Calculated properties

Calculations on P-3m1 Ni2In3(01-11) on I41md NbAs(101) with r²SCAN+rVV10 yield a work of separation of 1.95 J m⁻², a shortest interatomic distance across the interface of 2.27 Å and a Φ(Ni2In3) − Φ(NbAs) of -0.182 eV.